{"formula": "C", "sg": "Fd-3m, No. 227", "case": "substitutional indium (In(C)), N↑ − N↓ equivalent to 1 μB at q = 0 and 0 μB at q = -1", "xc": "HSE06", "remark": "such values missed their lab check", "relaxation energy (charge 0, from the geometry of charge -1) [eV]": 0.17, "Huang Rhys factor (charge 0, from the geometry of charge -1)": 2.3, "effective phonon energy (charge 0, along the 0/-1 configuration coordinate) [meV]": 76, "relaxation energy (charge -1, from the geometry of charge 0) [eV]": 0.18, "Huang Rhys factor (charge -1, from the geometry of charge 0)": 2.3, "effective phonon energy (charge -1, along the 0/-1 configuration coordinate) [meV]": 82}
{"formula": "reaction AlH2(Cp)* → AlH2* + (Cp)* on Al-terminated Ni2Al3(10-11)", "xc": "optB88-vdW//rev-vdW-DF2", "remark": "this method puts whole depositions too far uphill; an adsorbate's ring lies on the surface, and has nearly left its metal", "reaction energy (each species adsorbed separately) [eV]": -0.48}
{"formula": "α-In2Se3-type Ga2SSe2 QL, atomic order Se-Ga-S-Ga-Se (bottom first)", "case": "in a form with both metals fourfold, on its own relaxed lattice", "xc": "LDA", "remark": "not checked against measurements", "energy relative to the polar form [meV per 5-atom cell]": 74.57}
{"formula": "perovskite SrZrO3 with 2 Er for Zr and 1 O vacancy in 8 formula units", "case": "lowest arrangement found, stress-free, space group Pm, pseudocubic axes a ≤ b ≤ c", "xc": "LDA", "remark": "the same calculation in PBEsol on the r2SCAN+rVV10 structure missed its lab check", "optical permittivity along a": 4.51, "optical permittivity along b": 4.47, "optical permittivity along c": 4.47}
{"formula": "conversion of adsorbed CH3CH2OH to adsorbed CH2CH2OH plus adsorbed hydrogen on Ru(0001) covered beforehand by 1.3 DMBD per nm²", "case": "1.59 nm² cell, dmbd: 2,3-dimethylbutadiene", "xc": "r2SCAN+rVV10//rev-vdW-DF2", "remark": "the same calculation in rev-vdW-DF2 missed its lab check on clean surfaces' barriers; the clean surface's cell may differ in width", "energy of the transition state less that on the clean surface, both relative to the gas [eV]": 0.21}
{"formula": "GaN(10-10) surface with each top-layer Ga capped by one NH2 and each top-layer N by one H", "case": "band of the rock of NH2 bonded to Ga (mixed with the wag of NH2 bonded to Ga and Hf; twist of NH2 bonded to Ga and Hf; the higher in wavenumber of 2 such; one mode per cell) at the reacting site after the step N-H* + HfCl4 → N-HfCl3* + HCl, 1.0 nm² surface cell", "xc": "r2SCAN+rVV10", "remark": "the product may have lower forms", "harmonic wavenumber [cm-1]": 930}
{"formula": "amorphous gallium-zinc oxide (5:1 Ga:Zn)", "case": "O atom (bonded to 2 Ga and 1 Zn; 3.44 Å from the defect) at interstitial H (charge -1; as a hydroxyl; nearest metals Zn at 2.5 Å, Ga at 2.5 Å, Ga at 2.6 Å, Ga at 2.6 Å and Ga at 2.8 Å)", "xc": "HSE06 on r2SCAN geometries", "remark": "such values missed their lab check; a learned potential made the glass; metals trap two of the electrons", "quadrupole coupling C_Q of ¹⁷O [MHz]": 5.60}
{"formula": "CdI2-type HfS2", "case": "interstitial titanium atom (Ti(i)), under the most favourable growth conditions for the dopant, Δμ_Ti = -1.56 eV relative to the elemental phase", "xc": "r2SCAN+rVV10 with HSE06 band edges", "remark": "a lower state may be missing; not checked against measurements", "formation energy with Fermi level at valence band top (charge +3) [eV]": -3.61, "formation energy with Fermi level at valence band top (charge +2) [eV]": -2.71, "formation energy with Fermi level at valence band top (charge +1) [eV]": -1.24, "formation energy with Fermi level in mid gap [eV]": -0.86}
{"formula": "H adsorbed on clean GaAs(110), coverage 8.9 nm⁻²", "case": "1.35 nm² supercell", "xc": "r2SCAN+rVV10", "mean Bader charge (added H bonded to 1 Ga) [e]": -0.35, "mean H-Ga bond length (added H bonded to 1 Ga) [Å]": 1.553}
{"formula": "yttrium-doped wurtzite ZnO (8.33% of the cation sites) with 4.17% compensating cation vacancies", "case": "zero stress, single Zn42Y4O48 SQS, homogeneous polarization switching via the nonpolar h-BN-like phase", "xc": "LDA", "remark": "not checked against measurements", "switching barrier [meV per formula unit]": 119.7, "energy of the reversed state relative to the start, with the dopants left in place [meV per formula unit]": -0.4}
{"formula": "Ru(cyclo[CH2CHCHCHCHCH])(CO)3 adsorbed on Al/Ru-terminated RuAl(110)", "xc": "rev-vdW-DF2", "remark": "this method missed its lab check; a ligand is bound by another atom than usual", "formation energy (against Ru(s), CH4(g), H2O(g) and H2(g)) [eV]": 8.54}
{"formula": "polar Pca2₁ phase of HfO2 with 6.25 cat.% Gd and compensating vacancies on 1.56% of O sites", "case": "(111) film biaxially strained by +1%, one Hf30Gd2O63 SQS, P reversal in 32 f.u., lowest path found, path unconstrained", "xc": "r2SCAN+rVV10", "remark": "not checked against measurements; the saddle is unconfirmed", "switching barrier [meV per formula unit]": 40.0}
{"formula": "CH2CO* dissociation to CH2C* + O* at the (100) surface of rhodium", "xc": "rev-vdW-DF2", "remark": "this method missed its lab check", "activation barrier from the adsorbed reactant [eV]": 1.19, "energy of the transition state relative to the gas-phase reactant [eV]": -1.08}
{"formula": "the Σ99 (771)[1-10] symmetric tilt grain boundary in rock-salt MgO", "xc": "r2SCAN", "remark": "a lower structure may exist; may depend on the cell's size", "shortest Mg-Mg distance [Å]": 2.52, "shortest Mg-O distance [Å]": 1.95, "shortest O-O distance [Å]": 2.57}
{"formula": "the aqueous cleavage of the Ta-O bond of TaO(OH)2-OTaO(OH)2 (a cluster model of Ta2O5) by HF", "case": "1 further explicit water, etchant at 1 mol/L, a path on which the metal first binds the new group", "xc": "PBE0-D3(BJ)/SMD//B3LYP-D4", "remark": "this method missed its lab check; the metal has fewer neighbors than in many solids, so may react far more easily than its film; the metal may hold too few waters; ωB97M-V's barriers on metals are below measured ones; forms with a further bridge, which can be much lower, were left out", "Gibbs energy barrier at 25 °C (largest rise from the reactants or any minimum reached first) [kJ/mol]": 52.8, "log10 of the Eyring rate per bond in s⁻¹ (25 °C, 1 mol/L of etchant)": 3.5}
{"formula": "monoclinic (P21/c) ZrO2 with Sc on 6.25% of the cation sites and H on 3.12% of the anion sites", "case": "stress-free, one quasi-random Zr30Sc2O62H2 cell", "xc": "HSE06", "mean static permittivity (at fixed strain)": 18.7, "lowest principal static permittivity (at fixed strain)": 16.0, "middle principal static permittivity (at fixed strain)": 19.5, "highest principal static permittivity (at fixed strain)": 20.6}